DFT results

Crystal	Symmetry	Case	Method	Remark	Result
NiPtW(100)	Imm2	5.4 Å thick	DFT-LDA	-	near-Fermi-level density of states (DOS, window half-width ≈ 0.2 eV) 0.693 states/eV per atom
Al2O3(11-20)	R3m	4.5 Å thick	DFT-LDA	-	valence band maximum below the vacuum level 6.8 eV
Mg4H2O5	P-3m1	isolated sheet, 2 monolayers	PBE+D3(BJ)	-	harmonic average of the effective mass of holes over crystal directions 0.768 m0
Zr4HfC2N3	C2/m	neutral hafnium interstitial, 30 atoms per supercell, pure elements as reference	PET-OMat-S (machine-learned potential)	-	defect formation enthalpy ΔH_f 8.7 eV
ordered InAs0.75P0.25	P-43m	-	GFN1-xTB (tight binding)	-	Γ-point frequency of the computational cell's topmost phonon branch 319.6 cm⁻¹; ΔH_mix relative to InP (F-43m) and InAs (F-43m) -18.68 meV/atom
alpha-As2Te3(100)	C2/m	7.0 Å thick	BLYP	-	valence band maximum below the vacuum level 4.4 eV
Sn3GeTeS3Se4	-	sheet	r2SCAN meta-GGA	-	CBM depth below vacuum 5.5 eV
Ir2ZnSi2	P-3m1	-	PET-MAD-S 1.6 (machine-learned potential)	doubtful: it relaxed to a cell whose proportions differ from the given one's by over 8%	cell volume per atom 15 Å³/atom
SnKO3	P4mm	tin-site lead, 12.5% Pb doping	r2SCAN meta-GGA	-	a 3.792 Å; cell length c 5.817 Å; average bond length at the dopant site (5 nearest neighbors) 2.122 Å; change in cell volume per atom 1.219 %
PtPdSi	I-4m2	(100) surface, 6.0 Å film	vdW-DF-cx	-	work function 4.9 eV
Li5NaCl4Br2	C2/m	-	PET-MAD-S 1.6 (machine-learned potential)	-	polycrystalline shear wave velocity 2.615 km s⁻¹; elastic-constant Debye temperature T_D 324.0 K
ordered Sn0.5Ge0.25Si0.25O2	Pm	-	GGA-PBE	-	calculated largest energy gap near the Fermi level 1.270 eV; calculated E_LUMO − E_HOMO 1.270 eV